DFT results

compound, case, method, remark, "log10 of the reactive sticking probability at 300 °C, assuming no blocking by the layer"
MoO₂Cl₂(ads) → MoOCl₂(ads) + O(ads) on Mo(321) at a CO precoverage of 7.2 nm⁻², A = 1.11 nm², harmonic transition-state theory on r2SCAN+rVV10//rev-vdW-DF2, "the same calculation in rev-vdW-DF2 missed its lab check on clean surfaces' barriers; the layer rearranges into a higher form than its reference, and a lower one may exist; may be too fast, as any rise to the separated fragments isn't counted", 0.0
reaction Ru(hfac)2(CO)2* → Ru(CF3C(O)CC(CF3)O)(hfac)(CO)2* + H* on Ru(0001) precovered with 5.0 H per nm², "1.59 nm² cell, hfac: hexafluoroacetylacetonate", harmonic transition-state theory on RPBE//rev-vdW-DF2, "the search may have missed a lower arrangement of the layer; any barrier to entering the layer is left out; may be too fast, as any rise to the separated fragments isn't counted", -28.0
reaction Rh(EtCp)(chd)* → Rh(cyclo[C(CHCH3)CHCHCHCH])(chd)* + H* on Rh(111) precovered with 5.7 NH per nm², "1.57 nm² cell, chd: 1,3-cyclohexadiene", harmonic transition-state theory on optB88-vdW//rev-vdW-DF2, "the same calculation in rev-vdW-DF2 missed its lab check on clean surfaces' barriers; the barrier may be too high, as the path starts above the reactants' lowest state; any barrier to entering the layer is left out; may be too fast, as any rise to the separated fragments isn't counted", -6.1
reaction Ir(MeCp)(cod)* → Ir(cod)* + (MeCp)* on Ir(211) precovered with 7.7 NH per nm², "1.82 nm² cell, cod: 1,5-cyclooctadiene", harmonic transition-state theory on optB88-vdW//rev-vdW-DF2, "the same calculation in rev-vdW-DF2 missed its lab check on clean surfaces' barriers; any barrier to entering the layer is left out; may be too fast, as any rise to the separated fragments isn't counted", -7.0